Simulation summary

At the optB88-vdW//r2SCAN+rVV10 level, the reaction PH3 → PH2* + H* (opening one of the surface's Si-O bonds) on dried amorphous SiO2 with 1.4 × 10¹⁴ free OH/cm² and strained, exposed surface Si (slab cell with a surface area of 1.45 nm²) (remark: not checked against measurements; one patch of a glass that a learned potential made; the slab has a lower form) shows a reaction energy with the products still adsorbed and the surface annealed, referenced to the separated reactants of -0.78 eV.

At the rev-vdW-DF2//r2SCAN+rVV10 level, the etch step *RhF3 + *F → RhF4(g) (the Rh is an adatom, and takes F from the terrace) on Rh(111) bearing 9.1 terrace F per nm² (A = 0.99 nm² per surface cell) (remark: not checked against measurements; its electronic state is in doubt; r2SCAN+rVV10's magnetism here may be an artefact) shows a ΔE to the adsorbed final state, prior to desorption of -0.65 eV and a ΔE_reaction (product adsorbed, most stable form found) of -0.66 eV.

At the optB88-vdW//r2SCAN+rVV10 level, the reaction SiMe2(nBu)(NMe2) → C8H20NSi* + H* (by C-H scission; SiMe2(nBu)(NMe2) = butyl(dimethylamino)dimethylsilane) on bare Ru(0001) (1.01 nm² cell) (remark: not checked against measurements) shows a reaction energy with the products still adsorbed and the surface annealed, referenced to the separated reactants of -2.04 eV.

According to HSE06-D3(BJ)//r2SCAN+rVV10, the reaction H* + H* → H2(g) (recombinative desorption) at facing atoms of two dimer rows (Si-H and Si-H) on H-terminated Si(001)-(2×1) (lateral cell area of 2.36 nm²) (remark: not checked against measurements) has an E_rxn to fully separated products of 2.36 eV, an energy change of reaction up to the adsorbed products of 2.29 eV and a product desorption energy of 0.07 eV.

According to r2SCAN+rVV10//rev-vdW-DF2, the reaction Al(C2H5)2F* → Al(C2H5)F* + C2H5* on Al-terminated RuAl(100) (remark: this method puts whole depositions too far uphill) has an energy change of the surface reaction, each species adsorbed on its own of 0.64 eV.

At the RPBE//rev-vdW-DF2 level, the splitting of cyclo[CH(SiH2)CHCHCHCH] into cyclo[CH(SiH)CHCHCHCH] and atomic hydrogen on silicon-terminated IrSi(011) (all species adsorbed, axes b < a < c) (remark: not checked against measurements) shows an energy change of the surface reaction, each species adsorbed on its own of -0.04 eV.

According to rev-vdW-DF2, the reaction IrO(Cp)* → Ir(Cp)* + O* on Ir(111) (remark: this method puts whole depositions too far uphill) has an energy change of the surface reaction, each species adsorbed on its own of -0.18 eV.

According to rev-vdW-DF2//r2SCAN+rVV10, the reaction Cl* + H* → HCl(g) (recombinative desorption) at an atom of a step's edge and a top atom bonded to it (C-Cl and Si-H) on stepped 4H-SiC(0001) surface with bilayer steps, H-terminated except at the reaction site (lateral cell area of 2.62 nm²) (remark: not checked against measurements; other bonds change too; the surface rearranged as it relaxed) has an E_rxn to fully separated products of 1.78 eV.